Computed values

When CdSn4Se5 (space group I4/m) (at p = 1.5 GPa) is calculated with PET-MAD-S 1.6 (machine-learned potential), the atomic volume is 26 A^3/atom.